Calculated properties

Q: What does r²SCAN give for an O atom (bonded to 2 In and 2 Ga; 3.04 Å from the defect) at an O vacancy holding one H (charge +1; as H on metal; the missing O was bonded to 2 In, 1 Ga and 1 Zn; nearest metals Ga at 2.0 Å, In at 2.3 Å, Zn at 2.3 Å, In at 2.4 Å and Zn at 3.3 Å) in InGaZnO4 in the amorphous state (remark: such values missed their lab check; a learned potential made the glass)?
A: The ¹⁷O quadrupolar coupling constant C_Q is -2.63 MHz and the electric-field-gradient (EFG) asymmetry η is 0.44.